Computed values

[rVV10] palladium(II) selenide in Fm3̄m, cubic: calculated band gap = 0.00 eV [measured: PdSe (B34, P42/m): band gap = 0.2 eV (polycrystal, thermal gap, n-type)]
[AM05] Al₄InP₄Sb in R3m, rhombohedral, biaxial ε∥ = +3%, (0001) plane: calculated smallest direct gap = 0.626 eV
[HSE06] YInSe₂ in Cccm, orthorhombic (remark: doubtful: it includes the strain energy of another functional's geometry): E_f = -1.21 eV atom⁻¹
[r²SCAN] Bi₃SbS₃ in P2₁/m, monoclinic, biaxial ε∥ = +2%, (100) plane: unit-cell edge length a = 8.717 Å, cell parameter along the b axis = 4.243 Å, length of lattice vector c = 12.24 Å, crystallographic density Dx = 6.208 g/cc, average distance from each atom to its closest neighbor = 2.709 Å, shortest Sb–neighbor distance in the first coordination shell = 2.972 Å
[PBEsol] In4BP4Sb in Imm2: E_f = 0.07 eV atom⁻¹
[v2-sregTM] AlInN2 in P21/m: density of states within about 0.2 eV of the Fermi energy = 0.199 states/eV per atom
[PBEsol] Mo₃Nb in Immm, orthorhombic: elastic Debye temperature θD = 445.3 K
[HSE06+D3] hafnium disulfide in P6₃/mmc, hexagonal: crystallographic density Dx = 5.946 g/cc, average distance from each atom to its closest neighbor = 2.550 Å, unit-cell edge length a = 3.511 Å, length of lattice vector c = 12.69 Å, minimum distance from Hf to any other atom = 2.550 Å [measured: HfS2 (P-3m1): density = 6.03 g/cm³]